monoclinic HfO2, Li_i-Ti_Hf, net charge +1 e / r2SCAN / Q_O (Bader, single atom at r = 1.6 Å from the defect centre): -1.28 e / Bader charge of one O atom 1.7 Å from the defect center (lower value of the 2 types at that distance): -1.37 e / partial charge q from Bader analysis of one O atom 1.7 Å away from the defect center, the higher in signed value of 2 types there: -1.28 e / Q_O (Bader, single atom at r = 2.4 Å from the defect centre): -1.32 e / mean Bader charge on the 2 O atoms in the lower-valued of 2 groups at 2.8 Å from the defect centre: -1.34 e / partial charge q from Bader analysis of one O atom 2.8 Å away from the defect center, the higher in signed value of 2 types there: -1.22 e